First-principles data

Q: What does a search for surface states (r2SCAN+rVV10) give for the magnesium titanium nitride MgTiN₂ (No. 166)?
A: The calculated band gap of the surface at the semilocal level is 0.62 eV.

Task: estimate the a search for surface states (r2SCAN+rVV10) result for Ag2Al2Te3Se (C2) (remark: may differ on a face or cut of like energy).
Answer: calculated band gap of the surface at the semilocal level 1.63 eV

Task: estimate the a search for surface states (r2SCAN) result for the magnesium aluminum nitride Mg₃Al₂N₄ (No. 15).
Answer: calculated band gap of the surface at the semilocal level 2.17 eV

Task: estimate the a search for surface states (r2SCAN) result for chalcopyrite magnesium silicon arsenide (remark: may differ on a face or cut of like energy).
Answer: calculated band gap of the surface at the semilocal level 1.10 eV

Q: What does a search for surface states (r2SCAN+rVV10, from the crystal's gap and with no slab) give for CdIn₄SSb₄ (No. 160) (remark: with no slab calculated)?
A: The calculated band gap of the surface at the semilocal level is 0.00 eV.

Q: What does a search for surface states (r2SCAN+rVV10) give for zinc-blende aluminium arsenide (No. 216)?
A: The calculated band gap of the surface at the semilocal level is 1.28 eV.

Q: What does a search for surface states (r2SCAN) give for half-Heusler NbRuSb (remark: may differ on a face or cut of like energy)?
A: The calculated band gap of the surface at the semilocal level is 0.00 eV.

Task: estimate the a search for surface states (r2SCAN) result for the mercury beryllium telluride HgBeTe₂ (No. 122) (remark: may differ on a face or cut of like energy).
Answer: calculated band gap of the surface at the semilocal level 1.43 eV

Q: What does a search for surface states (r2SCAN) give for the scandium indium sulfide ScInS₂ (No. 194)?
A: The calculated band gap of the surface at the semilocal level is 0.67 eV.

Task: estimate the a search for surface states (r2SCAN+rVV10) result for Cu₂Se₃SnTeZn (No. 1) (remark: may differ on a face or cut of like energy; a narrow gap among heavy atoms, without spin-orbit coupling).
Answer: calculated band gap of the surface at the semilocal level 0.00 eV

Task: estimate the a search for surface states (r2SCAN) result for Zn3Mo2O9 (P21/m) (remark: may differ on a face or cut of like energy).
Answer: calculated band gap of the surface at the semilocal level 3.35 eV

Q: What does a search for surface states (r2SCAN) give for BTON (BaTaO₂N) (No. 123) (remark: the crystal distorts in a learned potential)?
A: The calculated band gap of the surface at the semilocal level is 0.71 eV.

Task: estimate the a search for surface states (r2SCAN) result for BaZn2O3 (Immm) (remark: may differ on a face or cut of like energy).
Answer: calculated band gap of the surface at the semilocal level 2.05 eV

Task: estimate the a search for surface states (r2SCAN, from the crystal's gap and with no slab) result for ZrTiInN (P63mc) (remark: with no slab calculated).
Answer: calculated band gap of the surface at the semilocal level 0.00 eV

Q: What does a search for surface states (r2SCAN) give for beta-lutetium orthoborate?
A: The calculated band gap of the surface at the semilocal level is 4.88 eV.

Q: What does a search for surface states (r2SCAN) give for rhombohedral Al4C3 (R-3m)?
A: The calculated band gap of the surface at the semilocal level is 1.61 eV.

Q: What does a search for surface states (r2SCAN) give for aluminium arsenite (AlAsO₃) (No. 148)?
A: The calculated band gap of the surface at the semilocal level is 4.40 eV.

Task: estimate the a search for surface states (r2SCAN) result for the hafnium tin oxide Hf₃SnO₈ (No. 3).
Answer: calculated band gap of the surface at the semilocal level 3.39 eV

Task: estimate the a search for surface states (r2SCAN+rVV10) result for Cd₂HgSTe₂ (No. 36) (remark: may differ on a face or cut of like energy).
Answer: calculated band gap of the surface at the semilocal level 0.73 eV

Q: What does a search for surface states (r2SCAN+rVV10) give for Zn2Sn2Sb3P (C2) (remark: may differ on a face or cut of like energy)?
A: The calculated band gap of the surface at the semilocal level is 0.31 eV.

Q: What does a search for surface states (r2SCAN+rVV10) give for Ag2HgGeTeS3 (Cm) (remark: may differ on a face or cut of like energy; a narrow gap among heavy atoms, without spin-orbit coupling)?
A: The calculated band gap of the surface at the semilocal level is 0.23 eV.

Q: What does a search for surface states (r2SCAN) give for the yttrium scandium oxide YSc₃O₆ (No. 11)?
A: The calculated band gap of the surface at the semilocal level is 2.81 eV.

Task: estimate the a search for surface states (r2SCAN) result for GaGeO₃ (No. 162) (remark: may differ on a face or cut of like energy).
Answer: calculated band gap of the surface at the semilocal level 2.77 eV

Task: estimate the a search for surface states (r2SCAN+rVV10) result for the barium cadmium selenide Ba₂CdSe₃ (No. 62).
Answer: calculated band gap of the surface at the semilocal level 2.07 eV